Calculated properties

fcc Ag Σ9 (221)[11̄0] symmetrical tilt grain boundary with Te impurity, one solute per 0.76 nm² of boundary area
functional: DFT (r2SCAN)
remark: not checked against measurements
free-surface segregation energy from a substitutional site in bulk Ag (negative if bound) (solute at its most stable site on either fracture surface): -1.70 eV